Calculated properties

## wet-etch step in which aqueous F⁻ breaks the Si-O bond of the SiO2 cluster model Si(OH)F2-OSiH3, microsolvated by 4 extra waters, 1 mol/L etchant, associative route
ωB97M-V/SMD//B3LYP-D4 results
remark: this method missed its lab check; in ωB97M-V/SMD it lies below a neighboring minimum, so is no barrier from that side
Gibbs energy of the fourth transition state relative to the separated reactants (H transfer, 25 °C): 38.7 kJ/mol

## Si–N bond cleavage by aqueous H2F3⁻ in the silicon nitride cluster model Si(NHSiH3)F2-NHSiH3, microsolvated by 3 extra waters, 1 mol/L etchant, associative route
r²SCAN-D4/SMD//B3LYP-D4 results
remark: this method missed its lab check; in ωB97M-V/SMD it lies below a neighboring minimum, so is no barrier from that side
Gibbs energy of the fourth transition state relative to the separated reactants (2 H transfers, 25 °C): -45.6 kJ/mol

## wet-etch step in which aqueous OH⁻ breaks the Si-O bond of the SiO2 cluster model SiF3-OSi(OH)3, microsolvated by 6 extra waters, 1 mol/L etchant, associative route
PBE0-D3(BJ)/SMD//B3LYP-D4 results
remark: this method missed its lab check; in ωB97M-V/SMD it lies below a neighboring minimum, so is no barrier from that side
Gibbs energy of the fourth transition state relative to the separated reactants (2 H transfers, 25 °C): -30.9 kJ/mol
Gibbs energy of the fifth transition state relative to the separated reactants (H transfer, 25 °C): -31.5 kJ/mol

## ethylenediamine-assisted hydrolysis of the Si–O bond in Si(OSiH3)3-OH (SiO2 cluster model) in aqueous solution, microsolvated by 3 extra waters, 1 mol/L etchant, associative route
r²SCAN-D4/SMD//B3LYP-D4 results
remark: this method missed its lab check
Gibbs energy of the fourth transition state relative to the separated reactants (Si-O breaks and H transfer, 25 °C): 41.5 kJ/mol
Gibbs energy of the product complex relative to the separated reactants (25 °C): -4.7 kJ/mol

## aqueous Si-O scission with HF as the etching species (Si(OH)2F-OSi(OH)3 cluster for SiO2), +1 explicit H2O, [etchant] = 1 M, associative route
ωB97M-V/SMD//B3LYP-D4 results
remark: this method missed its lab check
Gibbs energy of the fourth transition state relative to the separated reactants (Si-O breaks, 25 °C): 32.5 kJ/mol
Gibbs energy of the product complex relative to the separated reactants (25 °C): 11.7 kJ/mol

## aqueous-phase Si–N bond breaking by H3PO4 in silicon nitride modeled by the SiF3-N(SiH3)2 cluster, microsolvated by 2 extra waters, 1 mol/L etchant, associative route
r²SCAN-D4/SMD//B3LYP-D4 results
remark: this method missed its lab check
Gibbs energy of the fourth transition state relative to the separated reactants (Si-O forms, 25 °C): 34.9 kJ/mol
Gibbs energy of the fourth intermediate relative to the separated reactants (adduct, 25 °C): -2.6 kJ/mol
Gibbs energy of the fifth transition state relative to the separated reactants (H transfer, 25 °C): -3.4 kJ/mol
Gibbs energy of the fifth intermediate relative to the separated reactants (adduct, 25 °C): -5.5 kJ/mol
Gibbs energy of the sixth transition state relative to the separated reactants (Si-N breaks and H transfer, 25 °C): 10.7 kJ/mol
Gibbs energy of the product complex relative to the separated reactants (25 °C): -22.5 kJ/mol

## reaction in water in which HO2⁻ retains its O–O bond while cleaving the Ti–O bond of a Ti(OH)3-OTi(OH)3 cluster used to model TiO2, 3 extra explicit H2O, [etchant] = 1 M, incoming ligand coordinates to the metal first
ωB97M-V/SMD//B3LYP-D4 results
remark: this method missed its lab check; includes the metal's uptake of water; the metal may hold too few waters; forms with a further bridge, which can be much lower, were left out
Gibbs energy of the fourth transition state relative to the separated reactants (Ti-O breaks, 25 °C): -40.7 kJ/mol
Gibbs energy of the product complex relative to the separated reactants (25 °C): -48.9 kJ/mol

## wet-etch step in which aqueous F⁻ breaks the Si-O bond of the SiO2 cluster model Si(OSiH3)F2-OSiH3, microsolvated by 6 extra waters, 1 mol/L etchant, associative route
PBE0-D3(BJ)/SMD//B3LYP-D4 results
remark: this method missed its lab check
Gibbs energy of the fourth transition state relative to the separated reactants (H transfer, 25 °C): 26.3 kJ/mol
Gibbs energy of the fourth intermediate relative to the separated reactants (adduct, 25 °C): 30.7 kJ/mol
Gibbs energy of the fifth transition state relative to the separated reactants (Si-O breaks, 25 °C): 35.6 kJ/mol
Gibbs energy of the product complex relative to the separated reactants (25 °C): -3.8 kJ/mol